Simulation summary

When a surface N atom (bonded to 2 Si, and to Si of the adsorbate; 1.4 Å below the adsorbate-free surface's top heavy atom) beside the adsorbed product of the step N-H* + N-SiHCl2* → (N)2SiHCl* + HCl (earlier: SiHCl3 binds at N-H and loses Cl as HCl) on β-Si3N4(0001) (6.0 NH2/nm², 6.0 NH/nm²) (θ = 0.67 nm⁻²) is calculated with HSE06 ΔSCF on r²SCAN+rVV10 geometries (remark: its lab check passed, but had no case like this; the product may have lower forms), the binding energy Eb of the nitrogen 1s level with respect to the vacuum level of the surface without adsorbates (calibrated to one measured line) is 401.04 eV and the binding energy offset of the nitrogen 1s photoemission peak from the substrate's own peak is 0.61 eV.